Calculated properties

At the HSE06 on r2SCAN geometries level, a Zn atom (bonded to 5 O; to 4 O without the defect; 2.23 Å from the defect) at interstitial H (charge -1; as a hydroxyl; nearest metals Zn at 2.2 Å, In at 2.4 Å, Zn at 2.4 Å, Zn at 2.7 Å and Zn at 3.0 Å) in a-InGaZnO (In:Ga:Zn = 1:1:2) (remark: such values missed their lab check; a learned potential made the glass; it may ionize in a larger cell; metals trap two of the electrons, and in HSE06 such forms are almost never as stable as charge +1) shows a ⁶⁷Zn quadrupole coupling constant (C_Q) of -6.3 MHz.
At the r2SCAN meta-GGA level, a Zn atom (bonded to 4 O; 3.56 Å from the defect) at an O vacancy holding two H (charge 0; as two H on metals; the missing O was bonded to 1 Ga and 3 Zn; nearest metals Zn at 1.9 Å, Zn at 2.0 Å, Zn at 2.5 Å, Ga at 3.2 Å and Zn at 3.3 Å) in a-InGaZnO (In:Ga:Zn = 2:1:3) (remark: such values missed their lab check; a learned potential made the glass) shows a ⁶⁷Zn quadrupole coupling constant (C_Q) of 18.9 MHz and a quadrupole asymmetry parameter η of 0.32.
According to r2SCAN meta-GGA, a Zn atom (bonded to 4 O at 1.91 to 2.12 Å) in amorphous GaZnO_x (Ga/Zn = 1/5) (sample 4, generated by quenching, no defect introduced) (remark: such values missed their lab check; a learned potential made the glass) has a ⁶⁷Zn quadrupole coupling constant (C_Q) of 23.2 MHz and a quadrupole asymmetry parameter η of 0.77.
At the LAK on r2SCAN geometries level, a Zn atom (bonded to 5 O; to 4 O without the defect; 2.96 Å from the defect) at an O vacancy with one H 4.0 Å away (charge -1; as H on metal; the missing O was bonded to 4 Zn; the metals nearest to the vacant site are In at 1.9 Å, Zn at 2.0 Å, Zn at 2.0 Å, Zn at 2.0 Å and In at 3.2 Å) in amorphous In-Zn oxide (In:Zn = 1:5) (remark: such values missed their lab check; a learned potential made the glass; it may ionize in a larger cell; metals trap two of the electrons, and in HSE06 such forms are almost never as stable as charge +1) shows a ⁶⁷Zn quadrupole coupling constant (C_Q) of -16.1 MHz.
At the HSE06 on r2SCAN geometries level, a Zn atom (with a share of the trapped electrons; neighbours O at 1.97, 2.05 and 2.22 Å; nearest metal Zn at 2.34 Å; 2.39 Å from the defect) at interstitial H (charge -1; as a hydroxyl; nearest metals Zn at 2.2 Å, Zn at 2.4 Å, Zn at 2.4 Å, Zn at 2.4 Å and Zn at 2.7 Å) in amorphous GaZnO_x (Ga/Zn = 1/2) (remark: such values missed their lab check; a learned potential made the glass; metals trap two of the electrons, and in HSE06 such forms are almost never as stable as charge +1; includes a lasting rearrangement of the glass; the sign means little, as η is near 1) shows a ⁶⁷Zn quadrupole coupling constant (C_Q) of 26.9 MHz and a quadrupole asymmetry parameter η of 0.95.
At the HSE06 on r2SCAN geometries level, a Zn atom (bonded to 4 O; 3.68 Å from the defect) at interstitial H (charge +1; as a hydroxyl; nearest metals Zn at 2.3 Å, Ga at 2.4 Å, Zn at 2.5 Å, Ga at 2.7 Å and Ga at 3.2 Å) in amorphous Ga-Zn oxide (Ga:Zn = 2:1) (remark: such values missed their lab check; a learned potential made the glass; includes a lasting rearrangement of the glass) shows a ⁶⁷Zn quadrupole coupling constant (C_Q) of 18.9 MHz.
At the r2SCAN meta-GGA level, a Zn atom (bonded to 4 O; 3.18 Å from the defect) at interstitial H (charge -1; as a hydroxyl; nearest metals Zn at 2.5 Å, Zn at 2.6 Å, Zn at 2.7 Å, In at 2.9 Å and Zn at 3.2 Å) in amorphous In-Zn oxide (In:Zn = 1:1) (remark: such values missed their lab check; a learned potential made the glass; it may ionize in a larger cell; metals trap two of the electrons, and in HSE06 such forms are almost never as stable as charge +1) shows a ⁶⁷Zn quadrupole coupling constant (C_Q) of 19.8 MHz and a quadrupole asymmetry parameter η of 0.48.
According to HSE06 on r2SCAN geometries, a Zn atom (bonded to 3 O and 1 H; to 4 O without the defect; 1.88 Å from the defect) at interstitial H (charge -1; as H on metal; nearest metals Zn at 1.6 Å, Zn at 1.9 Å, In at 2.2 Å, Zn at 3.0 Å and In at 3.4 Å) in amorphous InZnO_x (In/Zn = 1/2) (remark: such values missed their lab check; a learned potential made the glass; usually not the lowest form at this charge) has a ⁶⁷Zn quadrupole coupling constant (C_Q) of 30.6 MHz.